- Sr2NiMoO6 (space group I4/m): PBEsol+U ω<sub>LO</sub>,max 752 cm-1
- cubic O<sub>7</sub>V<sub>2</sub>Zr (space group Pa-3, cubic): DFT-r2SCAN ω<sub>LO</sub>,max 1027 cm-1
- In<sub>2</sub>Te<sub>5</sub> (space group I4/m, tetragonal): r2SCAN and r2SCAN+rVV10 ω<sub>LO</sub>,max 175 cm-1
- kotoite (B<sub>2</sub>Mg<sub>3</sub>O<sub>6</sub>): DFT-r2SCAN ω<sub>LO</sub>,max 1421 cm-1
- La<sub>2</sub>O<sub>7</sub>SrW (space group P2<sub>1</sub>/c, monoclinic): DFT-r2SCAN ω<sub>LO</sub>,max 795 cm-1
- Ba<sub>2</sub>Ca<sub>2</sub>OP<sub>2</sub> (space group I4/mmm, tetragonal): r2SCAN and r2SCAN+rVV10 ω<sub>LO</sub>,max 411 cm-1
- Cu2MnSiS4 (space group I-42m): r2SCAN and PBEsol+U ω<sub>LO</sub>,max 522 cm-1
- Ag<sub>2</sub>MgS<sub>4</sub>Ti (space group I-4, tetragonal): DFT-r2SCAN ω<sub>LO</sub>,max 450 cm-1
- F<sub>5</sub>PdY (space group P-1, triclinic): DFT-r2SCAN ω<sub>LO</sub>,max 613 cm-1
- Hg<sub>2</sub>S<sub>3</sub>Zn (space group Cmc2<sub>1</sub>, orthorhombic): DFT-r2SCAN ω<sub>LO</sub>,max 315 cm-1
- MgMnO<sub>6</sub>Te (space group P312, trigonal): r2SCAN+U and HSE06 ω<sub>LO</sub>,max 757 cm-1
- lithium gallosilicate bromide sodalite (BrGa<sub>3</sub>Li<sub>4</sub>O<sub>12</sub>Si<sub>3</sub>): DFT-r2SCAN ω<sub>LO</sub>,max 1010 cm-1